{"compound": "cubic Mg2OSc6", "space_group": "#225", "system": "Mn replacing Mg, site fraction 1/8", "method": "DFT-PBEsol", "N(E) within ~0.4 eV of EF [states/eV per atom]": 1.139, "spin polarisation in the vicinity of the Fermi level [%]": -0.55, "cell spin magnetic moment [Bohr magnetons]": 2.133, "largest local magnetic moment (spin contribution) [Bohr magnetons]": 3.385}
{"compound": "trigonal N4Sc2Zr3(10-10) surface", "space_group": "#164", "system": "11.1 Å thick layer", "method": "hybrid DFT (HSE06)", "N(E) within ~0.2 eV of EF [states/eV per atom]": 0.295}
{"compound": "hexagonal Au6BaGa4Sr", "space_group": "#191", "method": "DFT-PBEsol", "remark": "doubtful", "N(E) within ~0.4 eV of EF [states/eV per atom]": 0.444}
{"compound": "Pd7Ni", "space_group": "Fm-3m", "system": "neutral H interstitial, 32-atom cell, Ni-rich", "method": "MACE-MPA-0 (machine-learned potential)", "ΔEf [eV]": -0.24}